First-principles data

With GGA-PBEsol, we obtain for the band of the O-H stretch of OH bonded to Si (one mode per cell) at the reacting site before the step Mg-O-H* + HfCl4 → Mg-O-HfCl3* + HCl (earlier: MgCp2 binds at O-H and loses Cp as CpH, then H2O replaces the grafted group's Cp with OH, releasing CpH) on SiO2(101) (α-cristobalite, 4.9 single silanols/nm²) (simulation cell of 1.6 nm²) (remark: such values missed their lab check in r2SCAN+rVV10; other bonds also changed, which the equation doesn't show) an ω_harm of 3621 cm^-1.